First-principles data

Task: estimate the r²SCAN result for GeBiSbTe4 in C2/m, no. 12.
Answer: Ge–neighbour distance averaged over the 6 closest atoms 2.970 angstrom

Task: estimate the PBEsol result for ZrSi2GeO8 in P2/m, no. 10.
Answer: Ge–neighbour distance averaged over the 6 closest atoms 1.900 angstrom and Si–neighbour distance averaged over the 6 closest atoms 1.821 angstrom

Q: What does LDA give for ordered Si0.75Ge0.25O2 in Immm, no. 71?
A: The Ge–neighbour distance averaged over the 6 closest atoms is 1.854 angstrom.

Q: What does PBEsol give for ordered Sn0.25Ge0.5Si0.25O2 in Pm, no. 6?
A: The Ge–neighbour distance averaged over the 6 closest atoms is 1.903 angstrom.